{"compound": "C11H9O10", "space_group": "R3", "method": "r²SCAN", "formation energy [eV per atom]": -0.74}
{"compound": "Ac1 Li1 Te2", "space_group": "Fm3̄m", "method": "r²SCAN+rVV10", "formation energy [eV per atom]": -1.44}
{"compound": "Cu9 Se6 Tl2", "space_group": "P4/mmm", "method": "r²SCAN+rVV10", "formation energy [eV per atom]": -0.19}
{"compound": "B3 Ir2 Ru2", "space_group": "R3m", "method": "r²SCAN", "formation energy [eV per atom]": -0.26}
{"compound": "PbCdF6", "space_group": "R-3", "method": "r²SCAN", "formation energy [eV per atom]": -2.24}
{"compound": "Br3 K2 Na5 O2", "space_group": "I4/mmm", "method": "GGA-PBEsol", "formation energy [eV per atom]": -1.45}
{"compound": "Co1 Ga8 Hf2", "space_group": "P4/mmm", "method": "r²SCAN", "formation energy [eV per atom]": -0.36}
{"compound": "Ni1 Sb1 V1", "space_group": "F4̄3m", "method": "r²SCAN", "formation energy [eV per atom]": -0.22}
{"compound": "ThMnGe", "space_group": "P4/nmm", "method": "r²SCAN", "formation energy [eV per atom]": -0.57}
{"compound": "B6 La1", "space_group": "Pm3̄m", "measured": "formation enthalpy = -400.4 kJ/mol (298 K, solution calorimetry in Pt)", "method": "GGA-PBEsol", "formation energy [eV per atom]": -0.56}
{"compound": "Po3 Te3 Y1 Zr2", "space_group": "P3̄1m", "method": "r²SCAN+rVV10", "formation energy [eV per atom]": -0.99}
{"compound": "As1 Bi1 O4", "space_group": "I4₁/amd", "measured": "As1 Bi1 O4 (phase not stated): formation enthalpy = -1.3736 eV/atom (298.15 K)", "method": "r²SCAN", "formation energy [eV per atom]": -1.41}
{"compound": "K2 Pd3 Sb1", "space_group": "R3̄m", "method": "r²SCAN", "formation energy [eV per atom]": -0.38}
{"compound": "Hf2MoPd", "space_group": "Fm-3m", "method": "r²SCAN+rVV10", "formation energy [eV per atom]": -0.41}
{"compound": "α-SnS", "space_group": "Pnma", "measured": "formation enthalpy = -100 kJ/mol, or -0.5182 eV/atom (298 K)", "method": "r²SCAN", "formation energy [eV per atom]": -0.49}
{"compound": "Li1 Ru4 Sb2 Sc1", "space_group": "R3̄m", "method": "r²SCAN", "formation energy [eV per atom]": -0.38}
{"compound": "rock-salt LuTe", "method": "GGA-PBE", "formation energy [eV per atom]": -1.04}
{"compound": "Pd2 Se3 Tl1", "space_group": "P3̄m1", "method": "r²SCAN+rVV10", "formation energy [eV per atom]": -0.45}
{"compound": "NbRuBi", "space_group": "F-43m", "method": "r²SCAN+rVV10", "formation energy [eV per atom]": -0.15}
{"compound": "Cd2 H16 Li10 Mg1", "space_group": "R3̄m", "method": "r²SCAN", "formation energy [eV per atom]": -0.31}
{"compound": "AlVO4", "space_group": "Cmcm", "method": "r²SCAN", "formation energy [eV per atom]": -2.84}
{"compound": "Ba4 Cu1 O12 Ta3", "space_group": "Cm", "method": "r²SCAN", "formation energy [eV per atom]": -3.04}
{"compound": "Mg1 Pt2", "space_group": "I4/mcm", "method": "GGA-PBE", "formation energy [eV per atom]": -0.24}
{"compound": "Ge7 Pr1 Rh3", "space_group": "R3̄c", "method": "r²SCAN", "formation energy [eV per atom]": -0.52}